{"formula": "PbCdS2", "sg": "Pmn21", "xc": "HSE06 hybrid DFT", "calculated VBM–CBM gap [eV]": 1.8}